Computed values

RPBE//r2SCAN+rVV10 gives the reaction O-InMe2* + O3 → O-InMe(OOOMe)* (oxidant's insertion; following O-H* + InMe3 → O-InMe2* + CH4; the grafted In is bonded to one O and one OH of the surface) on hydroxylated (101) surface of α-cristobalite SiO2, 4.9 OH nm⁻², all single silanols (1.63 nm² cell) (remark: not checked against measurements; one determinant describes ozone poorly) a saddle-point energy relative to the separated reactants of 0.02 eV and a reverse activation barrier Ea(rev) of 1.88 eV. optB88-vdW//r2SCAN+rVV10 predicts that the reaction MoCl5 → MoCl4* + Cl* at a full inhibitor layer of acetylacetone (enol) (bound by Hacac → C5H7O2* + ½ H2; 2.7 per nm²) on bare W(110) (1.48 nm² cell) (remark: not checked against measurements; an unconfirmed saddle; other bonds change too; the inhibitors move aside, over an unknown barrier) has an ETS − E(separated reactants) of -0.40 eV, a reaction barrier from the adsorbed state of 0.68 eV and a TS energy on the inhibited surface relative to that on the uninhibited surface, each at its best site of 5.59 eV. rev-vdW-DF2//r2SCAN+rVV10 gives the reaction O-H* + Hf(MeCp)2Me(OMe) → O-Hf(MeCp)2(OMe)* + CH4 (Hf(MeCp)2Me(OMe) = methoxo(methyl)bis(methylcyclopentadienyl)hafnium) at a full inhibitor layer of bis(dimethylamino)dimethylsilane (bound by SiMe2(NMe2)2 + H* → SiC4H12N* + C2H7N; 1.7 per nm²) on amorphous HfO2 with 6.7 OH per nm² (1.19 nm² cell) (remark: not checked against measurements; a surface atom is drawn up, over an unknown barrier; an unconfirmed saddle; one patch of a glass that a learned potential made) an ETS − E(separated reactants) of 1.54 eV, a reaction barrier from the adsorbed state of 2.12 eV and a TS energy on the inhibited surface relative to that on the uninhibited surface, each at its best site of 1.95 eV. rev-vdW-DF2//r2SCAN+rVV10 gives the reaction [C4H9N]H* + Hf(NMe2)4 → [C4H9N]Hf(NMe2)3* + HNMe2 (Hf(NMe2)4 = tetrakis(dimethylamido)hafnium) at a full inhibitor layer of butylamine (bound by BuNH2 → C4H10N* + ½ H2; 2.5 per nm²) on bare Ru(0001) (1.57 nm² cell) (remark: not checked against measurements; an unconfirmed saddle) an ETS − E(separated reactants) of 0.31 eV and a reaction barrier from the adsorbed state of 1.14 eV. r2SCAN+rVV10 gives the reaction [C5H9O2]* + MoO2Cl2 → Cl* + [C5H9O2]MoO2Cl at a full inhibitor layer of pivalic acid (bound by tBuCOOH + NH2* → C5H9O2* + NH3; 3.4 per nm²) on amorphous Si3N4 with surface densities of 4.3 NH2 and 4.3 NH per nm² (1.16 nm² cell) (remark: not checked against measurements; a higher saddle may lie on the way; an unconfirmed saddle; its edge-sharing tetrahedra may be unusually reactive; one patch of a glass that a learned potential made; the slab has a lower form) an ETS − E(separated reactants) of 1.90 eV and a reaction barrier from the adsorbed state of 2.24 eV.